Simulation summary

Formula, Case, Theory, Remark, Result
"NH₂/NH-terminated β-Si₃N₄(0001) (6.0 and 6.0 nm⁻², respectively)", "etch step (*N)2(*NH)SiF + H2O(g) + H2O(g) → (*N)2SiF(OH)···*NH2 + H2O(g) (H2O adding across the Si-N back bond (to *NH), with a second H2O as the proton's relay), surface area of 1.50 nm² per cell", rev-vdW-DF2//r2SCAN+rVV10, r2SCAN+rVV10 missed its lab check on barriers; a lower path may exist, "intrinsic barrier from the adsorbed state 1.69 eV; apparent activation barrier relative to the separated reactants 0.80 eV; activation energy of the reverse reaction, measured from the adsorbed products 0.61 eV"
"otherwise H-terminated Si₀.₅Ge₀.₅(001)-(2×1), coherently strained to Si (−2.0% strain)", "reaction SiH2Cl2(g) → SiH2Cl* + Cl* (dissociative adsorption) at the two atoms of one dimer (bare Si and bare Si), A = 2.36 nm² per surface cell", RPBE//r2SCAN+rVV10, r2SCAN+rVV10 missed its lab check on barriers; one random arrangement of the alloy, "forward reaction barrier from the adsorbed state 0.11 eV; relative energy of the transition state (zero = separated reactants) 0.26 eV; barrier for the reverse reaction 1.83 eV; ΔE‡_overall, largest rise from any state to a subsequent one 0.26 eV"
a-Al₂O₃ with a surface OH coverage of 7.2 per nm², "reaction SiH4 → SiH3* + H*, A = 1.11 nm² per cell", HSE06-D3(BJ)//r2SCAN+rVV10, r2SCAN+rVV10 missed its lab check on barriers; includes a surface proton's move; one patch of a glass that a learned potential made; the slab has a lower form, transition-state energy relative to the adsorbed state 0.98 eV
amorphous Si₄₂C₁₀O₆₄ cell representing H-free SiOC with 9 at.% C, "reaction Si-O + H2O → Si-OH + H-O of one molecule with one Si-O bond, at the bond site of the lowest-energy saddle point identified", r2SCAN+rVV10, "barely checked against measurements; the glass is a bond-switching model; probably about 0.2 eV too low, to judge by coupled cluster on molecules", energy barrier relative to the most stable pre-reaction complex at the bond 0.34 eV